DD-RSH-CAM run on Si2CN4 (space group Aea2), P_i defect finished: d_min(P–N), q = +3 = 1.76 Å, d_min(P–N), q = +2 = 1.78 Å, d_min(P–N), q = +1 = 1.73 Å, d_min(P–C), q = 0 = 1.74 Å, d_min(P–C), q = -1 = 1.78 Å, d_min(P–C), q = -2 = 1.85 Å